Computed values

LAK on r²SCAN geometries run on InGaZnO4 (amorphous), metal with the most spin at an O vacancy (charge +1) (remark: not checked against measurements; a learned potential made the glass; the isotropic part lacks core polarization; such forms are almost never the stable ones; most sites may ionize in a larger cell; some sites ionize in HSE06) finished: isotropic ¹¹⁵In hyperfine coupling (mean over 24 sites where that is In) = 2943 MHz, isotropic ¹¹⁵In hyperfine coupling (lowest of 24 sites where that is In) = 945 MHz, isotropic ¹¹⁵In hyperfine coupling (highest of 24 sites where that is In) = 4790 MHz, scatter (1σ) of the isotropic ¹¹⁵In hyperfine coupling (over 24 sites where that is In) = 1112 MHz, isotropic ¹¹⁵In hyperfine coupling (mean over the 16 sites where it's bonded to 4 O) = 3299 MHz, isotropic ¹¹⁵In hyperfine coupling (mean over the 8 sites where it's bonded to 5 O) = 2230 MHz